We ran DFT-r2SCAN on BaMn2N2 in I4/mmm and found that its net magnetic moment μ is 0.0 Bohr magnetons per atom. We ran r²SCAN+rVV10 on PdAg$_{2}$Cl$_{6}$ in R-3 and found that its net magnetic moment μ is 0.0 Bohr magnetons per atom. We ran r²SCAN+D3 on SrLaO2Br in Cmmm and found that its net magnetic moment μ is 0.0 Bohr magnetons per atom. We ran DFT-r2SCAN on TcTi$_{4}$Si$_{2}$B in Ima2 and found that its net magnetic moment μ is 0.0 Bohr magnetons per atom. We ran DFT-r2SCAN on Na$_{2}$SbAsSe$_{4}$ in P1 and found that its net magnetic moment μ is 0.0 Bohr magnetons per atom. We ran DFT-r2SCAN on ScNi3N in Pm-3m and found that its net magnetic moment μ is 0.0 Bohr magnetons per atom. When caesium hydrogen sulfate (CsHSO4) in P1 is calculated with DFT-r2SCAN, the net magnetic moment μ is 0.0 Bohr magnetons per atom. When HgBaTe$_{2}$ in I4/mcm is calculated with DFT-HSE06, the net magnetic moment μ is 0.0 Bohr magnetons per atom. We ran DFT-PBE on Pt$_{2}$Lu in P6$_{3}$/mmc and found that its net magnetic moment μ is 0.0 Bohr magnetons per atom. When RhVTi in I4mm is calculated with DFT-r2SCAN, the net magnetic moment μ is 0.0 Bohr magnetons per atom. We ran r²SCAN+rVV10 on HfMg$_{2}$O$_{4}$ in Imma and found that its net magnetic moment μ is 0.0 Bohr magnetons per atom. When Zn$_{4}$Au$_{5}$Pd$_{2}$Sc$_{3}$ in R-3m is calculated with DFT-r2SCAN, the net magnetic moment μ is 0.0 Bohr magnetons per atom. We ran r²SCAN+rVV10 on CoO$_{2}$H$_{2}$ in P2$_{1}$2$_{1}$2$_{1}$ and found that its net magnetic moment μ is 0.0 Bohr magnetons per atom. When ZrNI in Amm2 is calculated with r²SCAN+rVV10, the net magnetic moment μ is 0.0 Bohr magnetons per atom. When Mn2Ni4AlSi in R-3m is calculated with DFT-r2SCAN, the net magnetic moment μ is 1.1 Bohr magnetons per atom. When Mn2OSe in P-4m2 is calculated with r²SCAN+rVV10, the net magnetic moment μ is 0.0 Bohr magnetons per atom. When Zr$_{2}$B in P6$_{3}$/mmc is calculated with DFT-r2SCAN, the net magnetic moment μ is 0.0 Bohr magnetons per atom. We ran DFT-r2SCAN on Sr$_{4}$GeSb$_{4}$ in P-43n and found that its net magnetic moment μ is 0.0 Bohr magnetons per atom. When WNbNaO$_{6}$ in R3 is calculated with DFT-r2SCAN, the net magnetic moment μ is 0.0 Bohr magnetons per atom. We ran r²SCAN+rVV10 on W$_{2}$ON$_{2}$ in R3m and found that its net magnetic moment μ is 0.0 Bohr magnetons per atom. We ran r²SCAN+U on UTh$_{2}$O$_{6}$ in P-3m1 (remark: the magnetic order is undecided) and found that its net magnetic moment μ is 0.2 Bohr magnetons per atom. We ran DFT-r2SCAN on Mn2FeNiBe4 in P4/mmm and found that its net magnetic moment μ is 1.0 Bohr magnetons per atom. We ran DFT-PBE on Ir$_{2}$LuGe in I4$_{1}$/amd and found that its net magnetic moment μ is 0.0 Bohr magnetons per atom. We ran DFT-r2SCAN on Rh$_{2}$PaLu in P2$_{1}$/m and found that its net magnetic moment μ is 0.0 Bohr magnetons per atom.